{"formula": "ordered W0.5Mo0.5N", "sg": "Pmc2_1", "xc": "DFT-PBEsol", "remark": "without LO-TO splitting", "highest zone-center phonon frequency [cm-1]": 656}
{"formula": "AlB3N2P2", "sg": "Amm2", "xc": "PET-MAD-S 1.6 (machine-learned potential)", "formation energy [eV/atom]": -0.2}
{"formula": "KInSe2 (potassium indium selenide)", "sg": "P-4m2", "xc": "optB88-vdW", "remark": "doubtful: the cell is unstable against strain in DFT", "elastic constant C11 [GPa]": 47.66, "elastic constant C12 [GPa]": 6.52, "elastic constant C13 [GPa]": 20.35, "elastic constant C33 [GPa]": 54.47, "elastic constant C44 [GPa]": -13.21}
{"formula": "MnNi2Si (manganese nickel silicide)", "sg": "Fm-3m", "xc": "rSCAN", "net magnetic moment [μB/atom]": 1.0}
{"formula": "Ti3HfCN3", "sg": "R3m", "case": "(0001) biaxial strain, ε = +2%", "xc": "optB88-vdW", "density of states within about 0.2 eV of the Fermi level [states/eV per atom]": 0.368, "energy relative to the unstrained cell [meV/atom]": 13.62, "mean in-plane stress, positive in tension [GPa]": 10.45}
{"formula": "intermetallic MoRu2Al", "sg": "Fm-3m", "case": "under 9 GPa", "xc": "DFT-PBEsol", "volume [Å³/atom]": 13}
{"formula": "CsPbBr2Cl", "sg": "P4/mmm", "case": "(100) biaxial strain, ε = -0.8%", "xc": "WC", "calculated band gap [eV]": 1.4, "experiment": "unstrained CsPbBr2Cl (phase not stated): band gap 2.57 eV (polycrystal)"}
{"formula": "rock-salt LiCl", "sg": "Fm-3m", "xc": "DFT (r2SCAN)", "remark": "doubtful", "hole mass (harmonic mean over directions) [m_e]": 1.170}
{"formula": "Ir2PtPdSi4", "sg": "Pm", "xc": "DFT-PBEsol", "density [g/cm³]": 11.46, "mean distance to the nearest neighbour [Å]": 2.407, "lattice constant a [Å]": 5.419, "lattice constant b [Å]": 3.535, "lattice constant c [Å]": 6.040, "β of the conventional cell [°]": 90.62}
{"formula": "SnSi2O6", "sg": "C2", "case": "+2% axial strain in the [100] direction", "xc": "HSE06@PBE", "calculated band gap [eV]": 5.3}
{"formula": "MoSSe", "sg": "P-6m2", "case": "(0001) biaxial strain, ε = -0.8%", "xc": "PW91", "calculated smallest direct gap [eV]": 1.003}
{"formula": "SnZnSeTe", "sg": "P4/mmm", "xc": "PET-MAD-S 1.6 (machine-learned potential)", "remark": "without LO-TO splitting", "highest zone-center phonon frequency [cm-1]": 113}
{"formula": "Na2PbO2 (sodium plumbite)", "sg": "C2/c", "xc": "DFT-PBE", "mean electron effective mass [m_e]": 0.80}
{"formula": "Ag3AuIn4N4I4", "sg": "C2", "case": "-1.2% axial strain in the [010] direction", "xc": "PET-OMat-S (machine-learned potential)", "volume [Å³/atom]": 25}
{"formula": "Zn5SSe2Te2", "sg": "Imm2", "case": "-0.8% uniaxial strain along [100]", "xc": "SCAN", "calculated band gap [eV]": 1.4}
{"formula": "Cs2SiF6", "sg": "Fm-3m", "xc": "RPBE", "calculated band gap [eV]": 6.4}
{"formula": "Hf2Ti3SiCN3", "sg": "Imm2", "case": "at the lattice parameters of Hf2Zr3SiCN3", "xc": "DFT-PBE", "calculated band gap [eV]": 0.0}
{"formula": "InGaO3 (indium gallium oxide)", "sg": "R-3", "case": "(0001) biaxial strain, ε = +0.5%", "xc": "BLYP", "calculated band gap [eV]": 1.6, "experiment": "unstrained InGaO3 (β-Ga2O3 type, C2/m): band gap 3.3 eV (approximate)"}
{"formula": "zinc-blende aluminum phosphide", "xc": "PET-OMAD-S (machine-learned potential)", "bulk modulus [GPa]": 83, "experiment": "bulk modulus 95 GPa"}
{"formula": "ordered Cd0.5Zn0.5Br2", "case": "free-standing 2D crystal, at the lattice parameters of CdZnCl4", "xc": "hybrid DFT (HSE06)", "calculated band gap [eV]": 4.7}
{"formula": "zinc-blende CdS", "sg": "F-43m", "case": "+3% biaxial strain in the (001) plane", "xc": "DFT-PBE", "lowest optical phonon at the zone centre (negative if imaginary) [cm⁻¹]": 201.1}
{"formula": "MnGeO4", "sg": "Cmmm", "xc": "revPBE", "remark": "not the ground state", "net magnetic moment [μB/atom]": 0.5}
{"formula": "Sr2VReO6", "sg": "Fm-3m", "xc": "DFT-PBEsol", "calculated band gap [eV]": 0.0}
{"formula": "intermetallic GaVSn2", "sg": "R3m", "case": "at the lattice parameters of GaVGe2", "xc": "rev-vdW-DF2", "mean distance to the nearest neighbour [Å]": 2.690, "mean distance from the Sn site to its first shell of neighbours [Å]": 2.930}
{"formula": "WMo3", "sg": "P2/m", "xc": "DFT-PBEsol", "lowest optical phonon at the zone centre (negative if imaginary) [cm⁻¹]": 144.1}
{"formula": "MnFePtNi", "sg": "Pmmm", "case": "+1.5% uniaxial strain along [001]", "xc": "DFT-PBEsol", "lattice constant a [Å]": 3.619, "lattice constant b [Å]": 3.641, "lattice constant c [Å]": 3.736, "density [g/cm³]": 12.30, "mean distance to the nearest neighbour [Å]": 2.567, "shortest distance from Pt to its first shell of neighbours [Å]": 2.567}
{"formula": "FeNiS2", "sg": "Fd-3m", "xc": "DFT (LDA)", "density of states within about 0.4 eV of the Fermi level [states/eV per atom]": 0.999, "spin polarisation near the Fermi level [%]": -41.45, "largest spin moment on one atom [μB]": 2.343}
{"formula": "Ba2ZrHfO6", "sg": "Fm-3m", "xc": "AM05", "remark": "doubtful: it includes the strain energy of another functional's geometry", "formation energy [eV/atom]": -3.3}
{"formula": "Sc3Al2InN6", "sg": "P-1", "case": "P-1 order with 36% unlike pairs", "xc": "DFT (r2SCAN)", "formation energy [eV/atom]": -1.5}
{"formula": "LaCrSn4", "sg": "Pmma", "xc": "DFT-PBE", "net magnetic moment [μB/atom]": 0.0}
{"formula": "HgZn5S6 (mercury zinc sulfide)", "sg": "Pm", "xc": "Stillinger-Weber (force field)", "shear modulus (Hill average) [GPa]": 25.85, "Young's modulus (Hill average) [GPa]": 70.26, "Poisson's ratio (Hill average)": 0.359, "longitudinal speed of sound in a polycrystal [km/s]": 4.940, "transverse speed of sound in a polycrystal [km/s]": 2.317, "elastic Debye temperature [K]": 282.9}
{"formula": "Pb2SnTiO6 (lead tin titanium oxide)", "sg": "P4mm", "xc": "SevenNet-0 (machine-learned potential)", "bulk modulus [GPa]": 61}